[r2SCAN+rVV10] m-phase (P21/c) HfO₂ containing 6.25 at.% La on a cation basis and compensating V_O on 1.56% of the O sites, with La successively filling adjacent cation planes parallel to (001) of the polar phase, Hf₃₀La₂O₆₃ cell at its equilibrium lattice parameters: mean Born dynamical charge of La = 4.31 e, mean Born dynamical charge of Hf = 5.12 e, mean Born dynamical charge of O = -2.57 e